Computed values

r²SCAN run on C8H10N2 [P21/c], at 8 GPa finished: hole effective mass (harmonic mean over directions) = 1.191 mₑ
HSE06+D3(BJ) run on C10H22MgN4O16P4 [P-1, triclinic], at 4 GPa (remark: doubtful) finished: hole effective mass (harmonic mean over directions) = 3.895 mₑ
HSE run on SrBaNa2B2O6 [Cm, monoclinic], +2% biaxial strain in the (100) plane (remark: doubtful: two programs disagree under PBEsol) finished: hole effective mass (harmonic mean over directions) = 2.358 mₑ
rVV10 run on CH4N2O [Pnma, orthorhombic] finished: hole effective mass (harmonic mean over directions) = 3.614 mₑ
GGA-PBEsol run on GaIn4P5 [I-4, tetragonal] finished: hole effective mass (harmonic mean over directions) = 0.137 mₑ, Voigt–Reuss–Hill shear modulus = 35.50 GPa, polycrystalline Young's modulus (Hill) = 91.10 GPa, elastic stiffness c11 = 109.5 GPa, elastic stiffness c12 = 45.81 GPa
GGA-PBEsol run on La2CaO4 [Fd-3m, cubic] finished: hole effective mass (harmonic mean over directions) = 2.356 mₑ, Voigt–Reuss–Hill shear modulus = 36.16 GPa, polycrystalline Young's modulus (Hill) = 96.42 GPa, elastic stiffness c11 = 137.5 GPa, elastic stiffness c12 = 75.94 GPa
r²SCAN run on C2H4N2S2 [P21/c, monoclinic] (remark: doubtful) finished: hole effective mass (harmonic mean over directions) = 1.707 mₑ
BEEF-vdW run on rhombohedral BN, at 4.5 GPa (remark: doubtful) finished: hole effective mass (harmonic mean over directions) = 0.948 mₑ
HSE06+D3(BJ) run on C4H5BrClN3 [P-1, triclinic], at 1 GPa (remark: doubtful) finished: hole effective mass (harmonic mean over directions) = 1.426 mₑ
GGA-PBEsol run on MgGeZn4O6 [P3], on the lattice of MgCdZn4O6 (remark: doubtful: a control may not isolate what it is meant to, or may not be quite as described) finished: hole effective mass (harmonic mean over directions) = 1.900 mₑ
LDA run on scheelite-type WPbO4 [I41/a, tetragonal], +0.5% uniaxial strain along [001] finished: hole effective mass (harmonic mean over directions) = 1.536 mₑ
r²SCAN run on Sc5AlGaN7 [R3m] finished: hole effective mass (harmonic mean over directions) = 0.537 mₑ
mBJ run on InScY2O6 [R-3, rhombohedral] finished: hole effective mass (harmonic mean over directions) = 1.619 mₑ
r²SCAN run on CSe2 [Pbcn, orthorhombic] finished: hole effective mass (harmonic mean over directions) = 0.965 mₑ
AK13 run on C17H22B10 [P-1, triclinic], at 1.5 GPa (remark: doubtful) finished: hole effective mass (harmonic mean over directions) = 5.447 mₑ
MS2 run on LaInS2 [R-3m], at 0.5 GPa finished: hole effective mass (harmonic mean over directions) = 0.390 mₑ
mTASK run on Al7As4Sb3 [R3], +2.4% uniaxial strain along [0001] finished: hole effective mass (harmonic mean over directions) = 0.291 mₑ
rev-vdW-DF2 run on LaSeCl [Pmmn], on the lattice of YSeCl (remark: doubtful) finished: hole effective mass (harmonic mean over directions) = 0.552 mₑ
TASK run on AlCsSe2 [C2/c, monoclinic] finished: hole effective mass (harmonic mean over directions) = 1.758 mₑ
LDA run on Zn2Cd3STe4 [Cm, monoclinic], at 1 GPa finished: hole effective mass (harmonic mean over directions) = 0.149 mₑ
rVV10 run on XeF3 [P21/c, monoclinic] (remark: doubtful) finished: hole effective mass (harmonic mean over directions) = 5.586 mₑ
GGA-PBEsol run on pyrochlore-type In2Si2O7, at 5 GPa finished: hole effective mass (harmonic mean over directions) = 1.576 mₑ
GGA-PBEsol run on Sc2Ba2S5 [Ima2, orthorhombic] finished: hole effective mass (harmonic mean over directions) = 0.473 mₑ
GGA-PBEsol run on Pb3MgS2Se2 [R3m, rhombohedral] finished: hole effective mass (harmonic mean over directions) = 0.158 mₑ
AM05 run on HgPbSrO2Cl2 [Cm, monoclinic] finished: hole effective mass (harmonic mean over directions) = 2.173 mₑ
r²SCAN run on MoAg2LiO3F3 [R3, rhombohedral] (remark: doubtful) finished: hole effective mass (harmonic mean over directions) = 5.825 mₑ
rVV10 run on C22H10Cl4N2 [P-1, triclinic] (remark: doubtful) finished: hole effective mass (harmonic mean over directions) = 2.652 mₑ
HSE06+D3 run on C6H10N4O [P-1, triclinic], at 1 GPa (remark: doubtful) finished: hole effective mass (harmonic mean over directions) = 4.359 mₑ
GGA-PBEsol run on PbCs2Br4 [C2/m, monoclinic] (remark: doubtful) finished: hole effective mass (harmonic mean over directions) = 1.819 mₑ
rVV10 run on C14H18Br2N2Pd [P-1, triclinic], at 4 GPa (remark: doubtful) finished: hole effective mass (harmonic mean over directions) = 3.899 mₑ
r²SCAN run on NbLa2LiO6 [P21/c, monoclinic], +1% uniaxial strain along [001] (remark: doubtful: two programs disagree under PBEsol) finished: hole effective mass (harmonic mean over directions) = 2.671 mₑ
r2SCAN+D3(BJ) run on C8H4N2 [P21/c, monoclinic], at 4.5 GPa finished: hole effective mass (harmonic mean over directions) = 1.075 mₑ